Simulation summary

- Sc7P3 (P63mc), (10-11) surface, ending in 2 Sc over ScP: r2SCAN WF 3.33 eV
- Sr3WO6 (R-3), H_i, at the allowed chemical potentials that minimize its formation energy: r²SCAN with HSE06 band edges defect formation energy at mid-gap 0.15 eV
- Li2MgIr (P-43m), (100) surface, ending in 2 Li over 2 Ir: r2SCAN WF 3.57 eV
- BaMo4O8(PO4)2 (I-42m), F on O's site, site 8i at 0.14 0.14 0.22: r²SCAN with HSE06 band edges (remark: further charges may be stable) unpaired electron count at charge +1 0.00, unpaired electron count at charge 0 1
- 3C-SiC, O hopping between interstitial positions, neutral: RPA+ on HSE06's orbitals (remark: r2SCAN's barrier changed by +0.33 eV from the smaller supercell to the larger, so it may not be converged in the cell's size; r2SCAN's value in the smaller cell, where this and the later corrections are taken, differs from the larger cell's by 0.26 eV; this method missed its lab check) migration barrier in all three dimensions 2.92 eV
- SrAg5 (P6/mmm), (10-11) face, outermost layer a half layer of Ag, subsurface Ag and Ag and, on the other side, outermost layer a half layer of Ag, subsurface SrAg2: r2SCAN averaged surface energy E_surf 0.88 J m⁻², mean direction-averaged surface stress (tensile positive) 0.7 N/m
- LaY15O24 (C2): r2SCAN ΔEf -3.85 eV atom⁻¹
- ZrxCr1−xO2 (x = 0.75) (P2_1/c), substitutionally disordered alloy: r2SCAN site-averaged size of the atomic-sphere spin moment on chromium 1.75 μB
- Mg2NiO3 (C2/m), (131) face, outermost layer Mg2NiO3, subsurface Mg2NiO3, from the bulk band edges: HSE06 electron affinity 0.38 eV
- Ba3MgRu2O9 (P6_3/mmc), (0001) face, outermost layer a half layer of Mg, subsurface 3 O: r2SCAN computed band gap at the surface 0.82 eV
- Mn3FeB4 (Pm), (001) face, outermost layer Mn, subsurface B, B, Mn and Fe and, on the other side, outermost layer Mn, subsurface B, B and Fe: r2SCAN averaged surface energy E_surf 2.99 J m⁻², mean direction-averaged surface stress (tensile positive) -0.1 N/m
- Sr3GaP3 (Cmce), (201) face, outermost layer Sr, subsurface P, Sr, P, Ga, Sr, P and Sr, from the bulk band edges: r²SCAN+rVV10 electron affinity 2.38 eV